DFT results

Al3Ga4ScN8 (space group Pm)
functional: PET-OMat-S (machine-learned potential)
volume: 11.7 Å³ per atom

BaLiP (space group P-62m), +0.8% biaxial strain in the (0001) plane
functional: PBE+D3(BJ)
volume: 25.3 Å³ per atom